{"compound": "In", "system": "slab model of the (100) surface, about 8 Å thick, with Al for the outermost In", "method": "PBEsol", "remark": "doubtful", "N(E) within ~0.2 eV of E_F [states/eV per atom]": 0.470}
{"compound": "tetragonal Ti₂Mo₂CN", "space_group": "I4̄m2", "system": "(100) facet, 8.4 Å film", "method": "PBEsol", "N(E) within ~0.2 eV of E_F [states/eV per atom]": 0.734}
{"compound": "W2Co2BP", "space_group": "Pmn21", "system": "(010) surface, 17.5 Å film", "method": "PBE", "N(E) within ~0.2 eV of E_F [states/eV per atom]": 0.753}
{"compound": "ZrN", "system": "slab model of the (101̄0) surface, about 8 Å thick, with V for the outermost Zr", "method": "PBEsol", "N(E) within ~0.2 eV of E_F [states/eV per atom]": 0.612, "spin polarisation near the Fermi level [%]": 39.97, "maximum spin magnetic moment on a single atom [Bohr magnetons]": 1.009}